{"formula": "CaMn4O8", "sg": "R-3m, No. 166", "xc": "PBEsol", "volumetric mass density [g/cm3]": 4.267, "mean nearest-neighbour distance [angstrom]": 1.945, "cell parameter a [angstrom]": 5.608, "unit-cell parameter c [angstrom]": 16.62, "mean distance between the manganese site and the 6 closest atoms [angstrom]": 1.916}
{"formula": "Pb2SSe", "sg": "R-3m, No. 166", "xc": "PBE", "volumetric mass density [g/cm3]": 7.675, "mean nearest-neighbour distance [angstrom]": 3.033, "cell parameter a [angstrom]": 4.315, "unit-cell parameter c [angstrom]": 21.15, "minimum Pb–neighbor distance d_min [angstrom]": 3.013}
{"formula": "PbCdS2", "sg": "I4/mcm, No. 140", "xc": "PBE", "volumetric mass density [g/cm3]": 6.864, "mean nearest-neighbour distance [angstrom]": 2.746, "cell parameter a [angstrom]": 7.329, "unit-cell parameter c [angstrom]": 6.913, "mean distance between the cadmium site and the 4 closest atoms [angstrom]": 2.601}
{"formula": "TlBiOSe", "sg": "P4/mmm", "xc": "PBE", "volumetric mass density [g/cm3]": 8.711, "mean nearest-neighbour distance [angstrom]": 2.746, "cell parameter a [angstrom]": 4.200, "unit-cell parameter c [angstrom]": 5.492, "mean distance between the oxygen site and the 6 closest atoms [angstrom]": 2.895}
{"formula": "ZnSnO3", "sg": "Pnma", "xc": "r²SCAN", "volumetric mass density [g/cm3]": 6.971, "mean nearest-neighbour distance [angstrom]": 2.017, "cell parameter a [angstrom]": 5.333, "unit-cell edge length b [angstrom]": 7.822, "unit-cell parameter c [angstrom]": 5.302, "mean distance between the zinc site and the 8 closest atoms [angstrom]": 2.405}
{"formula": "ThSi2", "sg": "Fm-3m", "xc": "r²SCAN", "volumetric mass density [g/cm3]": 6.050, "mean nearest-neighbour distance [angstrom]": 2.951, "cell parameter a [angstrom]": 6.814, "minimum Th–neighbor distance d_min [angstrom]": 2.951, "lab value": "ThSi2 (α, tetragonal, I41/amd): density = 7.79 g/cm³ (theoretical density)"}
{"formula": "Cd3HgSe4", "sg": "Pm, No. 6", "xc": "PBEsol", "volumetric mass density [g/cm3]": 6.263, "mean nearest-neighbour distance [angstrom]": 2.633, "cell parameter a [angstrom]": 7.037, "unit-cell edge length b [angstrom]": 4.315, "unit-cell parameter c [angstrom]": 7.453, "β angle of the conventional unit cell [°]": 90.00}
{"formula": "NiPtAg2Co4", "sg": "P4/mmm, No. 123", "xc": "PBEsol", "volumetric mass density [g/cm3]": 11.48, "mean nearest-neighbour distance [angstrom]": 2.544, "cell parameter a [angstrom]": 4.372, "unit-cell parameter c [angstrom]": 10.67, "mean distance between the Co site and its first-shell neighbors [angstrom]": 2.698}
{"formula": "TaVS5", "sg": "Pmm2, No. 25", "xc": "LDA", "volumetric mass density [g/cm3]": 4.679, "mean nearest-neighbour distance [angstrom]": 2.283, "cell parameter a [angstrom]": 4.590, "unit-cell edge length b [angstrom]": 8.202, "unit-cell parameter c [angstrom]": 7.395, "mean distance between the S site and its first-shell neighbors [angstrom]": 2.347}
{"formula": "HgGa2Te4", "sg": "I-4", "xc": "PBE", "volumetric mass density [g/cm3]": 5.991, "mean nearest-neighbour distance [angstrom]": 2.703, "cell parameter a [angstrom]": 6.262, "unit-cell parameter c [angstrom]": 12.02, "mean distance between the tellurium site and the 3 closest atoms [angstrom]": 2.743, "lab value": "density = 6.481 g/cm³ (tetragonal defect chalcopyrite type, X-ray density), a = 6.005 Å (tetragonal defect chalcopyrite type)"}
{"formula": "Nb6ZnSn", "sg": "Pm-3", "xc": "PBE", "volumetric mass density [g/cm3]": 8.494, "mean nearest-neighbour distance [angstrom]": 2.673, "cell parameter a [angstrom]": 5.253, "mean distance between the zinc site and the 12 closest atoms [angstrom]": 2.927}
{"formula": "K3W4O12", "sg": "Im-3m, No. 229", "case": "-1% uniaxial strain parallel to [001]", "xc": "PBEsol", "volumetric mass density [g/cm3]": 7.443, "mean nearest-neighbour distance [angstrom]": 2.060, "shortest O nearest-neighbour distance [angstrom]": 1.924, "largest O–ligand distance in the first coordination shell [angstrom]": 1.946, "⟨ε⊥⟩ [%]": 0.136}